Simulation summary

gas-phase dissociation HfCpMe2 → HfCpMe + CH3 / r2SCAN-D4//ωB97X-D3(BJ) (remark: not checked against measurements) / bond dissociation energy at 0 K: 3.06 eV
gas-phase dissociation AlMe3(OMe2) → AlMe2(OMe2) + CH3 / PBE0-D3(BJ)//ωB97X-D3(BJ) (remark: not checked against measurements) / bond dissociation energy at 0 K: 3.53 eV
cleavage of the PtF4–F bond in gas-phase PtF5 / r2SCAN-D4//ωB97X-D3(BJ) (remark: not checked against measurements) / bond dissociation energy at 0 K: 1.58 eV
the gas-phase dissociation MoCp(CO)(NO) → Mo(CO)(NO) + Cp / B2GP-PLYP-D3(BJ)//ωB97X-D3(BJ) (remark: not checked against measurements; the double hybrid and the other functionals disagree; a ground state's spin is unsure; spin-contaminated) / bond dissociation energy at 0 K: 5.63 eV
the gas-phase dissociation Mg(OMe)2 → Mg(OMe) + OCH3 / ωB97M-V//ωB97X-D3(BJ) (remark: not checked against measurements) / bond dissociation energy at 0 K: 4.06 eV
cleavage of the WO2–O bond in gas-phase WO3 / B2GP-PLYP-D3(BJ)//ωB97X-D3(BJ) (remark: not checked against measurements) / bond dissociation energy at 0 K: 6.34 eV
the gas-phase dissociation AsH2(NCO) → AsH2 + NCO / B2GP-PLYP-D3(BJ)//ωB97X-D3(BJ) (remark: not checked against measurements) / bond dissociation energy at 0 K: 3.27 eV
gas-phase dissociation BBr3(PMe3) → BBr3 + PMe3 / r2SCAN-D4//ωB97X-D3(BJ) (remark: not checked against measurements) / bond dissociation energy at 0 K: 1.54 eV
gas-phase dissociation MgH(vinyl) → Mg(vinyl) + H / B2GP-PLYP-D3(BJ)//ωB97X-D3(BJ) (remark: not checked against measurements) / bond dissociation energy at 0 K: 2.86 eV
cleavage of the ReS–S bond in gas-phase ReS2 / B2GP-PLYP-D3(BJ)//ωB97X-D3(BJ) (remark: not checked against measurements; a ground state's spin is unsure) / bond dissociation energy at 0 K: 5.30 eV
the gas-phase dissociation CHBr2 → CBr2 + H / CCSD(T)//ωB97X-D3(BJ) (remark: not checked against measurements) / bond dissociation energy at 0 K: 3.67 eV
cleavage of the AsCl2–F bond in gas-phase AsFCl2 / B2GP-PLYP-D3(BJ)//ωB97X-D3(BJ) (remark: not checked against measurements) / bond dissociation energy at 0 K: 4.48 eV
gas-phase dissociation GaMe2(PH3) → GaMe2 + PH3 / CCSD(T)//ωB97X-D3(BJ) (remark: not checked against measurements) / bond dissociation energy at 0 K: 0.28 eV
gas-phase dissociation MoO(OMe)2 → Mo(OMe)2 + O / PBE0-D3(BJ)//ωB97X-D3(BJ) (remark: not checked against measurements; a ground state's spin is unsure) / bond dissociation energy at 0 K: 6.74 eV
the gas-phase dissociation TeCl(OEt) → TeCl + OEt / r2SCAN-D4//ωB97X-D3(BJ) (remark: not checked against measurements; a structure keeps a stray imaginary mode) / bond dissociation energy at 0 K: 2.06 eV
cleavage of the PI–O bond in gas-phase POI / r2SCAN-D4//ωB97X-D3(BJ) (remark: not checked against measurements) / bond dissociation energy at 0 K: 6.22 eV